Calculated properties

compound, space group, system, functional, result
AuAlO2, Pna2_1, -, DFT (PBEsol), mean electron mass 0.97 m_e
Li2CuSbS4, Pc, +1% (001) biaxial strain, r2SCAN meta-GGA, lattice constant a 6.437 Å; lattice constant b 6.759 Å; lattice constant c 10.09 Å; density 3.205 g/cm³; mean distance to the nearest neighbour 2.343 Å; shortest distance from S to its first shell of neighbours 2.288 Å
AuC6F5, Cmcm, -, rev-vdW-DF2, volume 13 Å³/atom
SrLi6F8, R-3, -, r2SCAN meta-GGA, density 2.971 g/cm³; mean distance to the nearest neighbour 1.903 Å; lattice constant a 8.186 Å; lattice constant c 8.125 Å; mean distance from the Li site to its 7 nearest neighbours 2.278 Å
Ge2SeTe, Cm, -, LAK, median energy of the optical transitions 3.018 eV
C10H18Br2N4O2Sn, P-1, -, GAM, mean electron mass 1.76 m_e
Zr2Ti2C3, C2/m, -, PET-OMat-S (machine-learned potential), volume 13 Å³/atom
CsLuS2, R-3m, -, PET-OMat-S (machine-learned potential), volume 28 Å³/atom